First-principles data

[PBEsol on r2SCAN geometries] IrO2 [P42/mnm], rhodium on the iridium site (RhIr) (remark: not checked against measurements): defect formation energy of dissolved Rh, chemical potentials fixed by bulk Rh and bulk Ir = -0.21 eV
[PBE0-D3(BJ) on r2SCAN+rVV10 geometries] borosilicate glass with an atomic ratio B:Si = 4:15 (modeled as Si30B8O72), one HF molecule, at one cell's lowest site, centred 2.7 Å from the nearest atom of the undisturbed glass, closest contact H to O 1.73 Å (remark: not checked against measurements; the glass is a bond-switching model): E_sol (vs. free gas, < 0 if bound) = -0.46 eV